First-principles data

We ran ωB97M-V/SMD//B3LYP-D4 on the Si-Br cleavage reaction between the HF₂⁻ anion and halogen-etched silicon in aqueous media (cluster model: SiH₂(SiH₃)-Br) (1 M etchant, 3 more waters treated explicitly, associative channel) (remark: this method missed its lab check; rough, as its top isn't a saddle) and found that its Gibbs energy barrier at 25 °C (largest rise from the reactants or any minimum reached first) is 25.9 kJ/mol, its log10 of the Eyring rate per bond in s⁻¹ (25 °C, 1 mol/L of etchant) is 8.3 and its log10 of the second-order Eyring rate constant per bond in L mol⁻¹ s⁻¹ (25 °C, dilute limit) is 8.3. We ran BEEF-vdW on rescaled rev-vdW-DF2 geometries on an adsorbed atomic N layer on the Ru(10-11) face (10.6 at./nm² of N) (remark: the same calculation in rev-vdW-DF2 missed its lab check on pure metals; metastable, as a structure with two adatoms bonded lies lower) and found that its mean adsorption energy per N atom (N taken from gaseous NH3 minus 3/2 H2, negative if exothermic) is 0.57 eV. When GaP (F-43m) with Cd on 3.12% of the Ga sites (7.7×10²⁰ cm⁻³) (periodic array of neutral dopants, at the undoped r2SCAN lattice) is calculated with r2SCAN meta-GGA (remark: the same calculation in HSE06 missed its lab check), the change from spin-orbit coupling in the optical effective mass (undoped host with as many holes in rigid bands) is 5 %. We ran r2SCAN on HSE06 geometries on P on Ge's site next to Sb on Si's site in zinc-blende SiGe (space group F-43m) (an ordered alloy, charge +1, spin 1/2, about C3v symmetry, nucleus: Si with 4 Ge at 2.39 to 2.40 Å, 9.64 Å from the atom with the most spin, mean of 3 alike) (remark: rough, as it's sensitive to the k-mesh; the isotropic part lacks core polarization) and found that its isotropic ²⁹Si hyperfine coupling a is -17.4 MHz and its axial ²⁹Si hyperfine coupling b (A∥ = a + 2b) is -0.29 MHz. When the beryllium-beryllium pair (Be_B–Be_B) in hexagonal boron nitride (at the measured lattice, charge -1, spin 1/2, about C2 symmetry, nucleus: N with 2 B at 1.41 Å and 1 Be at 1.56 Å, 2.59 Å from the atom with the most spin, mean of 2 alike) is calculated with HSE06 hybrid DFT, the net p spin on the atom (in its PAW sphere) is 0.034 electrons. We ran r2SCAN on HSE06 geometries on the beryllium-nitrogen pair (Be_Si–N_C) in 4H-silicon carbide (4H polytype, charge 0, spin 1/2, on the hexagonal site of C and the hexagonal site of Si, about Cs symmetry, nucleus: Si with 4 C at 1.86 to 1.91 Å, 1.86 Å from the atom with the most spin, mean of 2 alike) and found that its net spin on the atom (in its Voronoi cell) is 0.004 electrons. When the aqueous oxidation of the Si-Si bond of SiH3-SiH3 (a cluster model of silicon) by H2O2 with H3O⁺ (3 further explicit waters, etchant at 1 mol/L, its parts already together, one-step oxidation) is calculated with PBE0-D3(BJ)/SMD//B3LYP-D4 (remark: this method missed its lab check; the change with temperature is unreliable; another saddle is lower in this method), the log10 of the Eyring rate per bond in s⁻¹ (80 °C, 1 mol/L of preassociated etchant) is -6.7. We ran r2SCAN+rVV10//rev-vdW-DF2 on the reaction Al(C2H5)2(Cp)* → Al(C2H5)2* + (Cp)* on Al/Cu-terminated θ-CuAl2(101) (remark: this method puts whole depositions too far uphill) and found that its reaction energy (each species adsorbed separately) is -0.15 eV. We ran HSE06 on r2SCAN geometries on an In atom (bonded to 6 O; 2.68 Å from the defect) at an O vacancy holding two H (charge +2; as one H on metal and a hydroxyl; the missing O was bonded to 4 In; nearest metals In at 1.9 Å, In at 2.4 Å, In at 2.5 Å, In at 2.9 Å and Zn at 3.5 Å) in amorphous In-Zn oxide (In:Zn = 2:1) (remark: such values missed their lab check, which had only other elements; a learned potential made the glass) and found that its quadrupole coupling C_Q of ¹¹⁵In is 315 MHz. When Cl_Se in the top Se plane paired with the nearest-site Cl_Se in the bottom plane of free-standing ML 2H-WSe₂ is calculated with r2SCAN+rVV10 (remark: such values missed their lab check), the transition level above valence band (+2/+1) is 0.16 eV, the transition level below conduction band (+2/+1) is 1.54 eV, the transition level relative to the vacuum level (+2/+1) is -5.19 eV, the transition level above valence band (+1/0) is 0.65 eV, the transition level below conduction band (+1/0) is 1.05 eV and the transition level relative to the vacuum level (+1/0) is -4.70 eV. We ran r2SCAN on r2SCAN+rVV10 geometries on an m-Hf₀.₅Zr₀.₅O₂ (110) slab in vacuum (P21/c, 8 cation layers) (Hf/Zr on alternate atomic planes, both surfaces substituted, each with 1 × (3 O → 2 N) per 38 Å² cell) (remark: not checked against measurements) and found that its surface energy (mean of both faces, relative to the crystal and free NH3 and H2O at 0 K) is 3.6 J/m2, its energy relative to the bulk monoclinic (P21/c) phase and free NH3 and H2O at 0 K is 1087.8 meV per cation, its energy of the crystal that it was cut from relative to the bulk monoclinic (P21/c) phase is 0.3 meV per cation, its energy change from the bare film (per 3 O replaced by 2 N, taking up NH3 and giving off H2O, negative if favorable) is 4.943 eV and its magnitude of the difference between its faces' vacuum levels is 0.31 eV. We ran DD-PBE0 on HSE06 geometries on gold at an interstitial site (Auᵢ) in gallium nitride (charge +2, spin 1/2, about Cs symmetry, nucleus: Ga with 4 N at 1.89 to 1.93 Å, 1.89 Å from the atom with the most spin, mean of 2 alike) and found that its quadrupole coupling eQVzz/h of ⁶⁹Ga is 21.3 MHz and its net spin on the atom (in its Voronoi cell) is -0.004 electrons. We ran HSE06-D3(BJ)//r2SCAN+rVV10 on the reaction O-H* + Ta(NtBu)(NMe2)3 → O-Ta(NtBu)(NMe2)2* + HNMe2 (first ligand exchange) on hydroxylated α-Al₂O₃(0001), with 15.3 bridging OH per nm² (slab area 1.37 nm² per cell) (remark: not checked against measurements; includes a rearrangement after desorption; other bonds change too) and found that its desorption energy of the gaseous product is -1.34 eV. When a boron-for-sulfur substitution (B_S) in galena (lead(II) sulfide) (space group No. 225) is calculated with r2SCAN+rVV10 with HSE06 band edges (remark: this method missed its lab check on levels), the zero phonon line (electron capture at charge -2) is 0.50 eV, the relaxation energy (electron capture at charge -2) is 0.18 eV, the mean phonon energy (electron capture at charge -2) is 16 meV, the lower bound on the Huang Rhys factor (electron capture at charge -2) is 10.7, the classical barrier to nonradiative capture (electron capture at charge -2) is 0.15 eV and the emission width at 300 K (electron capture at charge -2) is 0.23 eV. When the gas-phase protolysis Co(CH2CHCH2)(CO)3 + HN(CH3)2 → Co(N(CH3)2)(CO)3 + CH3CHCH2 is calculated with ωB97M-V//ωB97X-D3(BJ) (remark: this method missed its lab check on activation energies), the activation enthalpy at 298 K (from separated reactants, singlet path) is 103.5 kJ/mol. We ran r2SCAN + transition-state theory on H interstitial in amorphous In-Si-Zn-O (In:Si:Zn = 3:1:2) (mean across samples) (remark: a learned potential made the glass; the activation energy is too high, to judge by measurements on In-Ga-Zn oxides) and found that its activation energy of the defect's diffusivity (charge +1, 100 to 400 °C) is 1.17 eV. We ran r2SCAN meta-GGA on N interstitial at the 30° Shockley partial dislocation in carbon (space group No. 227) (Burgers vector 1/6⟨112⟩, line along ⟨110⟩, glide plane (111), core structure: glide set, with its core atoms paired along the line, one defect per 10.1 Å of line) and found that its distance from N to its nearest atom (in the bulk, charge 0) is 1.27 Å, its Löwdin charge of N (in the bulk, charge 0) is -0.24 e, its Hirshfeld moment of N (in the bulk, charge 0) is 0.06 μB and its relaxation volume (in the bulk, charge 0) is 10.1 Å³. We ran r2SCAN with HSE06 band edges on a potassium-for-tellurium substitution (K_Te) in α-tellurium dioxide and found that its highest stable charge is 1 e and its lowest stable charge is -3 e. When the chlorine-hydrogen pair (Cl_S–Hᵢ) in 2H-tungsten disulfide (space group No. 194) (2H polytype, at the measured lattice, charge 0, Cs symmetry, local vibrational mode: the 4th highest of 6, mostly of atoms other than the defect's H, in a phonon gap) is calculated with r2SCAN meta-GGA, the share of the mode's kinetic energy (on a Cl 1.85 Å from the defect's H) is 0.80 and the share of the mode's kinetic energy (on a W 1.62 Å from the defect's H) is 0.06. We ran r2SCAN meta-GGA on polar orthorhombic (Pca21) Hf₀.₅Zr₀.₅O₂ with Ce on 12.5% of the cation sites ((001) layer under equibiaxial strain of 0%, one Hf₁₄Zr₁₄Ce₄O₆₄ special quasi-random cell, domain-wall-free switching through Pbcm with oxygen displaced across the cation layers) (remark: not checked against measurements) and found that its switching barrier is 160.4 meV per formula unit, its energy of the reversed state relative to the start, with the dopants left in place is 0.1 meV per formula unit and its spontaneous polarization (half the charge switched along c) is 72.4 μC/cm². We ran r2SCAN on HSE06 geometries on the sulfur-sodium pair (S_O–Naᵢ) in alpha-quartz silica (charge 0, spin 1/2, about C1 symmetry, nucleus: S with 2 Si at 2.06 to 2.24 Å and 1 Na at 2.69 Å, part of the defect, 2.24 Å from the atom with the most spin) (remark: the isotropic part lacks core polarization) and found that its isotropic ³³S hyperfine coupling a is 13.7 MHz and its axial ³³S hyperfine coupling b (A∥ = a + 2b) is 2.60 MHz. We ran HSE06 at r2SCAN's lattice on N on O's site next to Si on Hf's site in HfO2 (space group Pca21) (charge +1, at a 3-fold site of O, C1 symmetry, local vibrational mode: the highest of 3, shared by the defect's N and Si) (remark: its lab check passed, but had no case like this) and found that its harmonic wavenumber is 933 cm-1. We ran optB88-vdW//rev-vdW-DF2 on the elementary step AlCl₂* → AlCl* + Cl* on the Al/Cu-terminated η2-CuAl(001) surface, with cell axes ordered b < c < a (remark: this method puts whole depositions too far uphill) and found that its reaction energy (each species adsorbed separately) is -0.07 eV. When an F atom (bonded to Si of the surface) of reacted hexafluorobutadiene (split into C4F5 (on Si) and F (on Si)) on Si(100)-(2×1) with the dangling bond of every dimer atom saturated by one F (adsorption density 0.85 nm⁻²) is calculated with r2SCAN ΔSCF on r2SCAN+rVV10 geometries (remark: not checked against measurements; other products may be lower), the core-level F 1s binding-energy shift (relative to F bonded to C in gaseous C4F6, F-C 1.35 Å) is -1.39 eV, the initial-state part of the F 1s shift (relative to F bonded to C in gaseous C4F6, F-C 1.35 Å) is 0.51 eV and the final-state (screening) part of the F 1s shift (relative to F bonded to C in gaseous C4F6, F-C 1.35 Å) is -1.90 eV. When gaseous Ir(hfac)(cod) (name: (1,5-cyclooctadiene)(hexafluoroacetylacetonato)iridium) is calculated with G0W0@ωB97X-D3(BJ)//ωB97X-D3(BJ) (remark: not checked against measurements), the binding energy of occupied level 19 (counted from the highest, with levels of like energy grouped) is 15.5 eV, the binding energy of occupied level 20 (counted from the highest, with levels of like energy grouped) is 15.8 eV, the binding energy of occupied level 21 (counted from the highest, with levels of like energy grouped) is 15.9 eV, the binding energy of occupied level 22 (counted from the highest, with levels of like energy grouped) is 15.9 eV, the binding energy of occupied level 23 (counted from the highest, with levels of like energy grouped) is 16.7 eV and the binding energy of occupied level 24 (counted from the highest, with levels of like energy grouped) is 16.8 eV. We ran optB88-vdW//rev-vdW-DF2 on SiH3SiH2 adsorbed on Ru/Si-terminated CsCl-type RuSi(110) precovered with 16.5 Ru per nm² (0.97 nm² cell) (remark: the same calculation in rev-vdW-DF2 missed its lab check on clean surfaces; the program warned about an electronic state; an adsorbed state may be short-lived) and found that its formation energy (against SiH4(g) and H2(g)) is -2.21 eV. We ran PBEsol on r2SCAN geometries on rhenium diffusing by the vacancy mechanism in molybdenum monocarbide (space group No. 187) (at a Mo lattice site with a paired Mo vacancy, rich limits bounded by the pure elements or by spontaneously forming vacancies, no competing compounds included) (remark: the same calculation in r2SCAN missed its lab check; a structure wasn't relaxed in its final electronic state; diffusion in real samples may be far faster) and found that its activation energy of diffusion with equilibrium vacancies (Mo-rich) is 9.70 eV and its activation energy of diffusion with equilibrium vacancies (C-rich) is 9.25 eV. When the gallium-zinc pair (Ga_In–Zn_In) in bixbyite indium(III) oxide (charge 0, spin 1/2, on the In site with 6 O at a mean 2.18 Å and the In site with 6 O at a mean 2.19 Å, about C1 symmetry, nucleus: Ga with 6 O at 1.97 to 2.12 Å, part of the defect, 2.12 Å from the atom with the most spin) is calculated with PBEsol on HSE06 geometries (remark: a lower, rearranged state exists; the isotropic part lacks core polarization), the isotropic ⁶⁹Ga hyperfine coupling a is -45.7 MHz and the axial ⁶⁹Ga hyperfine coupling b (A∥ = a + 2b) is 0.45 MHz. When the reaction Ti-O + HF → Ti-F + H-O of one molecule with one Ti-O bond in SrTiO₃ in the amorphous state (at one 1.8 Å bond picked as typical, with the attacked Ti bonded to 4 O, and the leaving O to 1 Ti and 4 Sr at angles of 83°, 86°, 106° and 120° to the bond) is calculated with r2SCAN+rVV10 (remark: this method missed its lab check on reaction energies; a learned potential made the glass; other bonds change too; the search is unsure in glasses with a metal; the molecule falls apart with no barrier; the attacked bond doesn't fully break), the free energy of reaction (each gas at 1 bar, 25 °C) is -0.29 eV, the free energy of reaction (each gas at 1 bar, 400 °C) is 0.30 eV and the free energy of reaction (each gas at 1 bar, 900 °C) is 1.05 eV. We ran HSE06 hybrid DFT on the gallium-vacancy pair (Ga_Al–V_N) in aluminum nitride (overall spin moment 0 μB when the defect charge is -1, 1 μB when it is -2, metastable arrangement when it is -1) (remark: a lower electronic state was found; such values missed their lab check) and found that its relaxation energy (charge -1, from the geometry of charge -2) is 0.82 eV, its Huang Rhys factor (charge -1, from the geometry of charge -2) is 23, its effective phonon energy (charge -1, along the -1/-2 configuration coordinate) is 28 meV, its relaxation energy (charge -2, from the geometry of charge -1) is 0.88 eV, its Huang Rhys factor (charge -2, from the geometry of charge -1) is 22 and its effective phonon energy (charge -2, along the -1/-2 configuration coordinate) is 35 meV. We ran TASK on r2SCAN geometries on InAlP2 (P-4m2) with Cd on 3.12% of the Al sites (3.4×10²⁰ cm⁻³) (ordered alloy, periodic array of neutral dopants, at the undoped r2SCAN lattice, no spin-orbit coupling) (remark: not checked against measurements) and found that its Fermi level below the valence band edge is 0.131 eV and its Fermi level below the conduction band edge is 2.667 eV. When a Ga atom (bonded to 5 O; to 4 O without the defect; 3.45 Å from the defect) at interstitial H (charge -1; as H on metal; nearest metals Zn at 1.6 Å, Ga at 1.8 Å, Ga at 2.7 Å, Ga at 2.8 Å and Ga at 2.8 Å) in gallium zinc oxide (amorphous, 5 Ga per 1 Zn) is calculated with r2SCAN meta-GGA (remark: such values missed their lab check; a learned potential made the glass; usually not the lowest form at this charge), the quadrupole coupling C_Q of ⁷¹Ga is -7.6 MHz and the field-gradient asymmetry η is 0.83.